Calculated properties

Q: What does r2SCAN+rVV10, for one domain at 0 K give for AcN (space group P6$_3$mc, #186)?
A: The abs(d$_{33}$) is 67.1 pC/N.